First-principles data

We ran detailed balance with unit sticking on optB88-vdW//rev-vdW-DF2 on AlH2(iPr-amd) adsorbed on Al-terminated Ni2Al3(10-11) (iPr-amd: N,N'-diisopropylacetamidinate) (remark: the same calculation in rev-vdW-DF2 missed its lab check on binding energies) and found that its log10 of the rate constant for desorption in s⁻¹ at 200 °C is -2.8, its log10 of the rate constant for desorption in s⁻¹ at 300 °C is 1.3 and its log10 of the rate constant for desorption in s⁻¹ at 400 °C is 4.2. We ran detailed balance with unit sticking on optB88-vdW//rev-vdW-DF2 on CH3C(O)CHCCH2 adsorbed on Al/Ru-terminated RuAl(110) (remark: the same calculation in rev-vdW-DF2 missed its lab check on binding energies) and found that its log10 of the rate constant for desorption in s⁻¹ at 200 °C is -13.6, its log10 of the rate constant for desorption in s⁻¹ at 300 °C is -7.8 and its log10 of the rate constant for desorption in s⁻¹ at 400 °C is -3.8. When SiCl2I2 adsorbed on Co/Si-terminated CoSi2(110) is calculated with detailed balance with unit sticking on optB88-vdW//rev-vdW-DF2 (remark: the same calculation in rev-vdW-DF2 missed its lab check on binding energies), the log10 of the rate constant for desorption in s⁻¹ at 200 °C is 6.5, the log10 of the rate constant for desorption in s⁻¹ at 300 °C is 8.3 and the log10 of the rate constant for desorption in s⁻¹ at 400 °C is 9.5. We ran detailed balance with unit sticking on r2SCAN+rVV10//rev-vdW-DF2 on Al(Me-amd)I2 adsorbed on Al-terminated θ-CuAl2(001) (Me-amd: N,N'-dimethylacetamidinate) (remark: the same calculation in rev-vdW-DF2 missed its lab check on binding energies) and found that its log10 of the rate constant for desorption in s⁻¹ at 200 °C is -2.6 and its log10 of the rate constant for desorption in s⁻¹ at 300 °C is 1.6. When Al(C2H5)3 on the Al-terminated (100) surface of NiAl is calculated with detailed balance with unit sticking on optB88-vdW//rev-vdW-DF2 (remark: the same calculation in rev-vdW-DF2 missed its lab check on binding energies; some starts fell apart, so it may be short-lived), the log10 of the rate constant for desorption in s⁻¹ at 200 °C is 2.7, the log10 of the rate constant for desorption in s⁻¹ at 300 °C is 5.4 and the log10 of the rate constant for desorption in s⁻¹ at 400 °C is 7.3. When AlH3(N(CH3)3) adsorbed on Al-terminated D023-ZrAl3(110) is calculated with detailed balance with unit sticking on r2SCAN+rVV10//rev-vdW-DF2 (remark: the same calculation in rev-vdW-DF2 missed its lab check on binding energies; some starts fell apart, so it may be short-lived), the log10 of the rate constant for desorption in s⁻¹ at 200 °C is -2.5, the log10 of the rate constant for desorption in s⁻¹ at 300 °C is 0.9 and the log10 of the rate constant for desorption in s⁻¹ at 400 °C is 3.4. We ran detailed balance with unit sticking on r2SCAN+rVV10//rev-vdW-DF2 on HfF3 adsorbed on Si-terminated HfSi(210) (axes b < c < a) (remark: the same calculation in rev-vdW-DF2 missed its lab check on binding energies) and found that its log10 of the rate constant for desorption in s⁻¹ at 200 °C is -19.6, its log10 of the rate constant for desorption in s⁻¹ at 300 °C is -13.1 and its log10 of the rate constant for desorption in s⁻¹ at 400 °C is -8.6. We ran detailed balance with unit sticking on r2SCAN+rVV10//rev-vdW-DF2 on Cu(Me-amd) adsorbed on Al/Cu-terminated η2-CuAl(001) (axes b < c < a) (Me-amd: N,N'-dimethylacetamidinate) (remark: the same calculation in rev-vdW-DF2 missed its lab check on binding energies) and found that its log10 of the rate constant for desorption in s⁻¹ at 200 °C is -31.8, its log10 of the rate constant for desorption in s⁻¹ at 300 °C is -22.8 and its log10 of the rate constant for desorption in s⁻¹ at 400 °C is -16.5. We ran detailed balance with unit sticking on r2SCAN+rVV10//rev-vdW-DF2 on AlCl3/Ni(111) (remark: the same calculation in rev-vdW-DF2 missed its lab check on binding energies; some starts fell apart, so it may be short-lived) and found that its log10 of the rate constant for desorption in s⁻¹ at 200 °C is -7.1, its log10 of the rate constant for desorption in s⁻¹ at 300 °C is -3.1 and its log10 of the rate constant for desorption in s⁻¹ at 400 °C is -0.3.